## ZnIBr in Ima2
r2SCAN+rVV10 results
principal EFG component Vzz at the Zn site: -0.81 ×10²¹ V/m²
electric field gradient asymmetry η at the zinc nucleus: 0.73
Zn NQCC (absolute value): 2.40 MHz
highest pure quadrupole resonance frequency of zinc: 0.665 MHz
principal EFG component Vzz at the I site: -39.3 ×10²¹ V/m²
electric field gradient asymmetry η at the iodine nucleus: 0.19

## orthorhombic KEr₂CuSe₄ in Cmcm, orthorhombic
r2SCAN meta-GGA results
principal EFG component Vzz at the K site: 0.65 ×10²¹ V/m²
electric field gradient asymmetry η at the potassium nucleus: 0.14
K NQCC (absolute value): 0.941 MHz
highest pure quadrupole resonance frequency of potassium: 0.472 MHz
principal EFG component Vzz at the Cu site: 2.65 ×10²¹ V/m²
electric field gradient asymmetry η at the copper nucleus: 0.89

## SrCuAu in P-6m2
r2SCAN meta-GGA results
principal EFG component Vzz at the Sr site: -2.59 ×10²¹ V/m²
electric field gradient asymmetry η at the strontium nucleus: 0.00
Sr NQCC (absolute value): 19.1 MHz
highest pure quadrupole resonance frequency of strontium: 3.18 MHz
principal EFG component Vzz at the Cu site: 5.31 ×10²¹ V/m²
electric field gradient asymmetry η at the copper nucleus: 0.00

## Y5ScIn3 in P-62m
r2SCAN meta-GGA results
principal EFG component Vzz at the Sc site: -0.77 ×10²¹ V/m²
electric field gradient asymmetry η at the scandium nucleus: 0.00
Sc NQCC (absolute value): 4.11 MHz
highest pure quadrupole resonance frequency of scandium: 0.881 MHz

## tetragonal CaY₂Al in P4/mmm, tetragonal
r2SCAN meta-GGA results
principal EFG component Vzz at the Al site: -2.12 ×10²¹ V/m²
electric field gradient asymmetry η at the aluminum nucleus: 0.00
Al NQCC (absolute value): 7.51 MHz
highest pure quadrupole resonance frequency of aluminum: 2.25 MHz

## hexagonal HgP₂ in P6₃/mmc, hexagonal
r2SCAN+rVV10 results
principal EFG component Vzz at the P site: -5.80 ×10²¹ V/m²
electric field gradient asymmetry η at the phosphorus nucleus: 0.00

## rhombohedral Sc₂CoZn₁₆ in R3m, rhombohedral
r2SCAN meta-GGA results
principal EFG component Vzz at the Co site: 0.35 ×10²¹ V/m²
electric field gradient asymmetry η at the cobalt nucleus: 0.00
Co NQCC (absolute value): 3.55 MHz
highest pure quadrupole resonance frequency of cobalt: 0.761 MHz

## triclinic C₂₁H₁₅BrOS in P1̄, triclinic
r2SCAN+rVV10 results
principal EFG component Vzz at the O site: 14.6 ×10²¹ V/m²
electric field gradient asymmetry η at the oxygen nucleus: 0.38
O NQCC (absolute value): 9.03 MHz
highest pure quadrupole resonance frequency of oxygen: 2.64 MHz
principal EFG component Vzz at the S site: -27.1 ×10²¹ V/m²
electric field gradient asymmetry η at the sulfur nucleus: 0.64

## MnCo3 in I4/mmm
r2SCAN meta-GGA results
principal EFG component Vzz at the Mn site: 0.71 ×10²¹ V/m²
electric field gradient asymmetry η at the manganese nucleus: 0.00
Mn NQCC (absolute value): 5.66 MHz
highest pure quadrupole resonance frequency of manganese: 1.70 MHz

## C15H11F2NO in P-1
r2SCAN+rVV10 results
principal EFG component Vzz at the O site: -17.2 ×10²¹ V/m²
electric field gradient asymmetry η at the oxygen nucleus: 0.09
O NQCC (absolute value): 10.6 MHz
highest pure quadrupole resonance frequency of oxygen: 3.18 MHz
principal EFG component Vzz at the N site: -8.55 ×10²¹ V/m²
electric field gradient asymmetry η at the nitrogen nucleus: 0.27

## monoclinic C₁₀H₁₁BrO₂ in P2₁, monoclinic
r2SCAN+rVV10 results
principal EFG component Vzz at the Br site: 73.1 ×10²¹ V/m²
electric field gradient asymmetry η at the bromine nucleus: 0.29
Br NQCC (absolute value): 545 MHz
highest pure quadrupole resonance frequency of bromine: 276 MHz

## NaAl2O2(PO4) in C2/c
r2SCAN meta-GGA results
principal EFG component Vzz at the Na site: -1.01 ×10²¹ V/m²
electric field gradient asymmetry η at the sodium nucleus: 0.78
Na NQCC (absolute value): 2.53 MHz
highest pure quadrupole resonance frequency of sodium: 1.39 MHz
principal EFG component Vzz at the Al site: -1.68 ×10²¹ V/m²
electric field gradient asymmetry η at the aluminum nucleus: 0.41

## tetragonal Pd₇SbTe₂ in I4/mmm, tetragonal
r2SCAN meta-GGA results
principal EFG component Vzz at the Sb site: -3.01 ×10²¹ V/m²
electric field gradient asymmetry η at the antimony nucleus: 0.00
Sb NQCC (absolute value): 39.6 MHz
highest pure quadrupole resonance frequency of antimony: 11.9 MHz
principal EFG component Vzz at the Te site: 5.88 ×10²¹ V/m²
electric field gradient asymmetry η at the tellurium nucleus: 0.00

## ScIn2Ga in P4/mmm
r2SCAN meta-GGA results
principal EFG component Vzz at the Sc site: 0.30 ×10²¹ V/m²
electric field gradient asymmetry η at the scandium nucleus: 0.00
Sc NQCC (absolute value): 1.57 MHz
highest pure quadrupole resonance frequency of scandium: 0.337 MHz
principal EFG component Vzz at the In site: 10.0 ×10²¹ V/m²
electric field gradient asymmetry η at the indium nucleus: 0.32

## orthorhombic CrNi₂Ir in Pmm2, orthorhombic
r2SCAN meta-GGA results
principal EFG component Vzz at the Cr site: 3.08 ×10²¹ V/m²
electric field gradient asymmetry η at the chromium nucleus: 0.47
Cr NQCC (absolute value): 11.2 MHz
highest pure quadrupole resonance frequency of chromium: 5.79 MHz

## orthorhombic Sr₃TeSe₂ in Immm, orthorhombic
r2SCAN+rVV10 results
principal EFG component Vzz at the Te site: 3.11 ×10²¹ V/m²
electric field gradient asymmetry η at the tellurium nucleus: 0.19
principal EFG component Vzz at the Se site: 1.09 ×10²¹ V/m²
electric field gradient asymmetry η at the selenium nucleus: 0.94

## C10H7BF2 in P21/c
r2SCAN+rVV10 results
principal EFG component Vzz at the B site: 3.00 ×10²¹ V/m²
electric field gradient asymmetry η at the boron nucleus: 0.79
B NQCC (absolute value): 2.94 MHz
highest pure quadrupole resonance frequency of boron: 1.62 MHz

## AlSb2S4Cl in C2/m
r2SCAN+rVV10 results
principal EFG component Vzz at the Al site: -2.55 ×10²¹ V/m²
electric field gradient asymmetry η at the aluminum nucleus: 0.54
Al NQCC (absolute value): 9.04 MHz
highest pure quadrupole resonance frequency of aluminum: 2.58 MHz
principal EFG component Vzz at the Cl site: -7.17 ×10²¹ V/m²
electric field gradient asymmetry η at the chlorine nucleus: 0.94

## orthorhombic Mn₅Rh₆Al in Immm, orthorhombic
r2SCAN meta-GGA results
principal EFG component Vzz at the Al site: -0.11 ×10²¹ V/m²
electric field gradient asymmetry η at the aluminum nucleus: 0.32
Al NQCC (absolute value): 0.381 MHz
highest pure quadrupole resonance frequency of aluminum: 0.112 MHz

## monoclinic Y₂MgHfO₆ in P2₁/c, monoclinic
r2SCAN meta-GGA results
principal EFG component Vzz at the Hf site: -7.66 ×10²¹ V/m²
electric field gradient asymmetry η at the hafnium nucleus: 0.92
Hf NQCC (absolute value): 624 MHz
highest pure quadrupole resonance frequency of hafnium: 122 MHz

## cubic Sc₄RhGa₁₂ in Im3̄m, cubic
r2SCAN meta-GGA results
principal EFG component Vzz at the Sc site: 1.77 ×10²¹ V/m²
electric field gradient asymmetry η at the scandium nucleus: 0.00
Sc NQCC (absolute value): 9.44 MHz
highest pure quadrupole resonance frequency of scandium: 2.02 MHz
principal EFG component Vzz at the Rh site: 0.00 ×10²¹ V/m²

## monoclinic Sr₂CaUS₆ in P2₁/c, monoclinic
r2SCAN+rVV10 results
principal EFG component Vzz at the Sr site: -3.63 ×10²¹ V/m²
electric field gradient asymmetry η at the strontium nucleus: 0.63
Sr NQCC (absolute value): 26.8 MHz
highest pure quadrupole resonance frequency of strontium: 4.32 MHz
principal EFG component Vzz at the Ca site: 0.63 ×10²¹ V/m²
electric field gradient asymmetry η at the calcium nucleus: 0.67

## Pt5Be4Zn in P4/mmm
r2SCAN meta-GGA results
principal EFG component Vzz at the Zn site: -3.00 ×10²¹ V/m²
electric field gradient asymmetry η at the zinc nucleus: 0.00
Zn NQCC (absolute value): 8.86 MHz
highest pure quadrupole resonance frequency of zinc: 2.66 MHz

## Ca3Zn2Si2 in C2/m
r2SCAN meta-GGA results
principal EFG component Vzz at the Zn site: 11.1 ×10²¹ V/m²
electric field gradient asymmetry η at the zinc nucleus: 0.21
Zn NQCC (absolute value): 32.9 MHz
highest pure quadrupole resonance frequency of zinc: 9.77 MHz
principal EFG component Vzz at the Si site: 4.19 ×10²¹ V/m²
electric field gradient asymmetry η at the silicon nucleus: 0.21